barite-type BaSeO₄, holes
functional: HSE06 + spin-orbit coupling
remark: The holes are so heavy that they may hop rather than move in bands, which the calculation assumes
absolute Seebeck coefficient S(T = 600 K) at doping level N = 1e+18 cm⁻³: 824 μV K⁻¹
absolute Seebeck coefficient S(T = 600 K) at doping level N = 1e+19 cm⁻³: 625 μV K⁻¹
absolute Seebeck coefficient S(T = 600 K) at doping level N = 1e+20 cm⁻³: 427 μV K⁻¹
absolute Seebeck coefficient S(T = 600 K) at doping level N = 1e+21 cm⁻³: 232 μV K⁻¹

anorpiment (As₂S₃), negative charge carriers (e⁻)
functional: r2SCAN + spin-orbit coupling
absolute Seebeck coefficient S(T = 600 K) at doping level N = 1e+18 cm⁻³: -667 μV K⁻¹
absolute Seebeck coefficient S(T = 600 K) at doping level N = 1e+19 cm⁻³: -469 μV K⁻¹
absolute Seebeck coefficient S(T = 600 K) at doping level N = 1e+20 cm⁻³: -272 μV K⁻¹
absolute Seebeck coefficient S(T = 600 K) at doping level N = 1e+21 cm⁻³: -90 μV K⁻¹

Al₃LaCaO₇ [P2₁], negative charge carriers (e⁻)
functional: HSE06 + spin-orbit coupling
absolute Seebeck coefficient S(T = 600 K) at doping level N = 1e+18 cm⁻³: -497 μV K⁻¹
absolute Seebeck coefficient S(T = 600 K) at doping level N = 1e+19 cm⁻³: -301 μV K⁻¹
absolute Seebeck coefficient S(T = 600 K) at doping level N = 1e+20 cm⁻³: -124 μV K⁻¹

ScBiAg₂S₄ [P2/m], negative charge carriers (e⁻)
functional: HSE06 + spin-orbit coupling
absolute Seebeck coefficient S(T = 600 K) at doping level N = 1e+18 cm⁻³: -585 μV K⁻¹
absolute Seebeck coefficient S(T = 600 K) at doping level N = 1e+19 cm⁻³: -390 μV K⁻¹
absolute Seebeck coefficient S(T = 600 K) at doping level N = 1e+20 cm⁻³: -218 μV K⁻¹
absolute Seebeck coefficient S(T = 600 K) at doping level N = 1e+21 cm⁻³: -97 μV K⁻¹

Ge2O3 [R-3], holes
functional: HSE06 + spin-orbit coupling
absolute Seebeck coefficient S(T = 600 K) at doping level N = 1e+18 cm⁻³: 534 μV K⁻¹
absolute Seebeck coefficient S(T = 600 K) at doping level N = 1e+19 cm⁻³: 338 μV K⁻¹
absolute Seebeck coefficient S(T = 600 K) at doping level N = 1e+20 cm⁻³: 157 μV K⁻¹
absolute Seebeck coefficient S(T = 600 K) at doping level N = 1e+21 cm⁻³: 65 μV K⁻¹

PtHfGe [Pnma], holes
functional: HSE06 + spin-orbit coupling
absolute Seebeck coefficient S(T = 600 K) at doping level N = 1e+18 cm⁻³: -14 μV K⁻¹
absolute Seebeck coefficient S(T = 600 K) at doping level N = 1e+19 cm⁻³: -12 μV K⁻¹
absolute Seebeck coefficient S(T = 600 K) at doping level N = 1e+20 cm⁻³: 16 μV K⁻¹
absolute Seebeck coefficient S(T = 600 K) at doping level N = 1e+21 cm⁻³: 66 μV K⁻¹

PbSe [Cmcm], negative charge carriers (e⁻)
functional: r2SCAN + spin-orbit coupling
remark: The undoped crystal's own electrons and holes change the coefficient by 10 μV/K or more up to 10¹⁹ per cm³ at 900 K, and the second set's often at heavier doping and lower temperature too. Those values hang on the gap, and on giving electrons and holes the same relaxation time. r2SCAN usually makes a gap too narrow. HSE06 gives these bands a gap of 0.88 eV
absolute Seebeck coefficient S(T = 600 K) at doping level N = 1e+18 cm⁻³: -575 μV K⁻¹
absolute Seebeck coefficient S(T = 600 K) at doping level N = 1e+19 cm⁻³: -386 μV K⁻¹
absolute Seebeck coefficient S(T = 600 K) at doping level N = 1e+20 cm⁻³: -214 μV K⁻¹
absolute Seebeck coefficient S(T = 600 K) at doping level N = 1e+21 cm⁻³: -82 μV K⁻¹

CuYCaSe₂S [Cmcm], negative charge carriers (e⁻)
functional: r2SCAN + spin-orbit coupling
absolute Seebeck coefficient S(T = 600 K) at doping level N = 1e+18 cm⁻³: -546 μV K⁻¹
absolute Seebeck coefficient S(T = 600 K) at doping level N = 1e+19 cm⁻³: -349 μV K⁻¹
absolute Seebeck coefficient S(T = 600 K) at doping level N = 1e+20 cm⁻³: -164 μV K⁻¹
absolute Seebeck coefficient S(T = 600 K) at doping level N = 1e+21 cm⁻³: -48 μV K⁻¹

SiO₂ [Cmc2₁], negative charge carriers (e⁻)
functional: r2SCAN + spin-orbit coupling
absolute Seebeck coefficient S(T = 600 K) at doping level N = 1e+18 cm⁻³: -517 μV K⁻¹
absolute Seebeck coefficient S(T = 600 K) at doping level N = 1e+19 cm⁻³: -321 μV K⁻¹
absolute Seebeck coefficient S(T = 600 K) at doping level N = 1e+20 cm⁻³: -140 μV K⁻¹

RbSbS₂ [P1̄], holes
functional: r2SCAN + spin-orbit coupling
absolute Seebeck coefficient S(T = 600 K) at doping level N = 1e+18 cm⁻³: 767 μV K⁻¹
absolute Seebeck coefficient S(T = 600 K) at doping level N = 1e+19 cm⁻³: 568 μV K⁻¹
absolute Seebeck coefficient S(T = 600 K) at doping level N = 1e+20 cm⁻³: 370 μV K⁻¹
absolute Seebeck coefficient S(T = 600 K) at doping level N = 1e+21 cm⁻³: 174 μV K⁻¹

Nb₃Y₁₁O₂₄ [P1], holes
functional: HSE06 + spin-orbit coupling
remark: The holes are so heavy that they may hop rather than move in bands, which the calculation assumes
absolute Seebeck coefficient S(T = 600 K) at doping level N = 1e+18 cm⁻³: 777 μV K⁻¹
absolute Seebeck coefficient S(T = 600 K) at doping level N = 1e+19 cm⁻³: 578 μV K⁻¹
absolute Seebeck coefficient S(T = 600 K) at doping level N = 1e+20 cm⁻³: 380 μV K⁻¹
absolute Seebeck coefficient S(T = 600 K) at doping level N = 1e+21 cm⁻³: 178 μV K⁻¹

AlLaSrS₄ [P2₁/m], negative charge carriers (e⁻)
functional: r2SCAN + spin-orbit coupling
absolute Seebeck coefficient S(T = 600 K) at doping level N = 1e+18 cm⁻³: -531 μV K⁻¹
absolute Seebeck coefficient S(T = 600 K) at doping level N = 1e+19 cm⁻³: -335 μV K⁻¹
absolute Seebeck coefficient S(T = 600 K) at doping level N = 1e+20 cm⁻³: -153 μV K⁻¹
absolute Seebeck coefficient S(T = 600 K) at doping level N = 1e+21 cm⁻³: -38 μV K⁻¹